Within HSE06+D3, C2H4FNS in P-1 (at 3 GPa) (remark: doubtful: the k-points may have missed a band edge, or a crossing of bands) is found to have a theoretical smallest valence-to-conduction band gap at the same k-point of 4.132 eV.
monoclinic Yb2CN2Cl2 in C2/m, no. 12 was studied in DD-r²SCANH (remark: 4f levels left out), where its theoretical smallest valence-to-conduction band gap at the same k-point equals 7.472 eV.
tetragonal cadmium metaborate in I4/m, no. 87 was studied in r²SCAN, where its theoretical smallest valence-to-conduction band gap at the same k-point equals 4.139 eV.
Within SCAN+rVV10, Pb2SnO4 in Pnma is found to have a theoretical smallest valence-to-conduction band gap at the same k-point of 2.482 eV.
monoclinic SnGe2SeTe2 in Cm, no. 8 ([010] axis strained uniaxially by -0.75%) was studied in HSE06@PBE, where its theoretical smallest valence-to-conduction band gap at the same k-point equals 0.726 eV.
monoclinic C8H10N2 in P2_1/c, no. 14 (under 4 GPa) was studied in HSE06+D3(BJ), where its theoretical smallest valence-to-conduction band gap at the same k-point equals 7.202 eV and its hole effective mass m_h* harmonically averaged over directions equals 1.306 m_e.
Y2Zr2S7 in Fd-3m was studied in HSE, where its theoretical smallest valence-to-conduction band gap at the same k-point equals 1.707 eV.
trigonal YLuAl2O6 in P-3m1, no. 164 ([1-100] axis strained uniaxially by +1%) was studied in HSE, where its theoretical smallest valence-to-conduction band gap at the same k-point equals 5.670 eV.
Within r²SCAN, tetragonal CdTiN2 in I4_1/amd, no. 141 (remark: doubtful: the gap is so narrow that the bands may be crossed or inverted) is found to have a theoretical smallest valence-to-conduction band gap at the same k-point of 1.025 eV.
monoclinic W2MoS4Te2 in Cm, no. 8 ([010] axis strained uniaxially by -2%) was studied in HSE06+D3(BJ), where its theoretical smallest valence-to-conduction band gap at the same k-point equals 1.882 eV.
Within HSE, tetragonal ordered CaMgSi0.75Ge0.25 in I4mm, no. 107 ((001) in-plane biaxial strain of +0.5%) is found to have a theoretical smallest valence-to-conduction band gap at the same k-point of 0.497 eV, an E_strained − E_unstrained of 0.353 meV per atom and a half-trace of the in-plane stress tensor (compression negative) of 0.506 GPa.
Within HSE, rhombohedral MgScAlHfO6 in R3, no. 146 (at the lattice parameters of MgAlGaHfO6) is found to have a theoretical smallest valence-to-conduction band gap at the same k-point of 6.567 eV.